Calculated properties

With transition-state theory on optB88-vdW//r²SCAN+rVV10, we obtain for the reaction Hf(MeCp)2Me(OMe) → Hf(MeCp)2Me* + OMe* (Hf(MeCp)2Me(OMe) = methoxo(methyl)bis(methylcyclopentadienyl)hafnium) on bare (110) face of molybdenum (1.12 nm² cell, gas at 10 Pa) (remark: r2SCAN+rVV10 missed its lab check on sticking probabilities; a higher saddle may lie on the way; crowded by its periodic images; other bonds change too) a log10(k_rev/s⁻¹) at 250 °C of 3.5.
With PBEsol (partly with r²SCAN force constants) + T-matrix and Boltzmann transport, we obtain for Mg replacing Zn in zinc-blende ZnSe in F-43m (neutral, 1e20 defects/cm³) (remark: the same calculation in r2SCAN missed its lab check) an average phonon-defect scattering rate at 0.5 THz of 0.020 ns⁻¹, an average phonon-defect scattering rate at 1 THz of 0.39 ns⁻¹, an average phonon-defect scattering rate at 1.5 THz of 4.8 ns⁻¹, an average phonon-defect scattering rate at 2 THz of 12 ns⁻¹ and an average phonon-defect scattering rate at 3 THz of 9.0 ns⁻¹.
Calculations on B–O bond cleavage in B(OH)2-OSi(OH)3 (a borosilicate glass cluster model) by HCl in aqueous solution (3 further explicit waters, etchant at 1 mol/L, its parts already together, associative path) with ωB97M-V/C-PCM//B3LYP-D4 (remark: this method missed its lab check; in ωB97M-V/SMD it lies below a neighboring minimum, so is no barrier from that side) yield a TS2 free energy referenced to the free reactants (H-transfer step, T = 25 °C) of 74.7 kJ/mol.
With HSE06 on r²SCAN+rVV10 geometries, we obtain for (Ba, H) co-doped rutile TiO2 (1 Ti-site Ba and 2 interstitial H in 16 f.u.) (lowest arrangement found, stress-free, space group P1) (remark: not checked against measurements; the rutile cell is partly reconstructed; the rutile cell can't hold a distortion that may lower it) a calculated band gap Eg of 3.70 eV.